Simulation summary

According to r²SCAN, the 121Sb Mössbauer spectrum of ZrSbH (P-6m2) has a Sb Mössbauer isomer shift with respect to InSb of 1.37 mm/s, a Sb quadrupole coupling constant of -0.36 mm/s, a V_zz(Sb) of 0.82 ×10²¹ V/m² and a η_Q(Sb) of 0.00.
According to r2SCAN+rVV10 shifted to the HSE06 gap, CoRb₅O₂Se (P4/mmm) has a refractive index extrapolated to infinite wavelength of 1.82, a high-frequency dielectric constant of 3.31, a real part of the complex refractive index at 589 nm of 2.03, an optical birefringence (λ → ∞) of 0.079, a Δn(589 nm) of 0.311 and an energy at which direct absorption first reaches 1 per micrometre of 2.17 eV.
At the r²SCAN level, YFeRuP2 (I-4m2) shows a mean Bader basin volume V_Bader of Y of 14.1 Å3, a mean Bader basin volume V_Bader of Fe of 11.5 Å3, a mean Bader basin volume V_Bader of Ru of 15.9 Å3 and a mean Bader basin volume V_Bader of P of 16.0 Å3.
At the r2SCAN+rVV10 shifted to the HSE06 gap level, NaEuCl4 (P2/c) shows a calculated offset of the absorption onset above the band gap of 0.11 eV, an energy at which direct absorption first reaches 10 per micrometre of 2.21 eV, an α at 589 nm (direct transitions only) of 2.8 per μm and a η_max of an ideal 0.5 μm thick solar cell (direct transitions only) of 20.9 %.